DFT results

r²SCAN predicts that an O vacancy holding one H (charge +1) in amorphous oxide of Ga and Zn in the atomic ratio 1:5 (remark: not checked against measurements; a learned potential made the glass; without the cell's charged background, about 0.2 eV higher per unit of positive charge; with the core hole its sign may differ; some sites include a lasting rearrangement of the glass) has an initial-state O 1s binding-energy shift (averaged over the O within 4 Å of the defect, relative to the same atoms without it, mean over 22 sites) of 0.10 eV, an initial-state O 1s binding-energy shift (averaged over the O within 4 Å of the defect, relative to the same atoms without it, lowest of 22 sites) of -0.20 eV and an initial-state O 1s binding-energy shift (averaged over the O within 4 Å of the defect, relative to the same atoms without it, highest of 22 sites) of 0.28 eV.